| Crystal | Symmetry | Case | Theory | Remark | Result | lab value |
|---|---|---|---|---|---|---|
| CaNi2Cu4 | I4/mmm, #139 | (100)-oriented surface, d_slab = 9.3 Å | DFT-PBEsol | - | work function Φ 4.28 eV | - |
| CaLa2Zn | Immm, #71 | (001)-oriented surface, d_slab = 12.3 Å | DFT (LDA) | - | work function Φ 2.71 eV | - |
| ordered Mg0.25Zn0.5Cd0.25O | Pmmm, #47 | - | DFT-r2SCAN | doubtful: it includes the strain energy of another functional's geometry | formation energy referenced to the Pmmm phases of MgCd3O4 and MgZn3O4 37.10 meV atom⁻¹ | - |
| Ba3Zr2PbO9 | P-3m1, #164 | Sc_Zr, site fraction 1/6 | DFT-HSE06 | - | calculated maximum gap around the Fermi energy 4.221 eV; calculated energy separation between the highest filled and lowest empty states 0.000 eV; M_tot per cell 0.996 Bohr magnetons; highest spin moment of any atom 0.101 Bohr magnetons | - |
| Ag6Al | R-3, #148 | neutral Ag_Al, cell size N_atoms = 28 | DFT-r2SCAN | - | N(E) within ~0.4 eV of E_F 0.265 states/eV per atom | - |
| CsNaTiO3 | Cmcm | P substituting for O (6-fold site), 1 in 18 | DFT-HSE06 | - | calculated maximum gap around the Fermi energy 1.611 eV; calculated energy separation between the highest filled and lowest empty states 1.611 eV; M_tot per cell 1 Bohr magnetons; highest spin moment of any atom 0.491 Bohr magnetons | - |
| CsAgTeS3 | P21/c, #14 | Se_S (site 3 of 3), site fraction 1/12 | M11 | - | calculated maximum gap around the Fermi energy 7.499 eV; calculated energy separation between the highest filled and lowest empty states 7.499 eV | undoped CsAgTeS3 (β-KAgTeS3 type): band gap 2.4 eV |
| Pt8In | I4/mmm, #139 | - | AM05 | doubtful: it includes the strain energy of another functional's geometry | E_form -0.15 eV atom⁻¹ | - |
| ordered AlP0.75As0.125Sb0.125 | Amm2, #38 | neutral As_P (site 3 of 3), cell size N_atoms = 32 | DSH | - | calculated maximum gap around the Fermi energy 1.706 eV; calculated energy separation between the highest filled and lowest empty states 1.706 eV | - |
| TaCo5 | Cmmm, #65 | (100)-oriented surface, d_slab = 3.6 Å | DFT (LDA) | - | work function Φ 4.45 eV | - |
| BeZnS2 | - | film with its surfaces parallel to the (010) planes, t_film ≈ 7 Å, surface ∥ parent {110}_cubic, outermost S → Te | HSEsol | - | calculated smallest direct gap 2.859 eV | - |
| In3P2Sb | Cm, #8 | - | MACE-MPA-0 (machine-learned potential) | - | transverse elastic wave velocity in the polycrystal 2.084 km s⁻¹; θ_D from the mean sound velocity 225.2 K | - |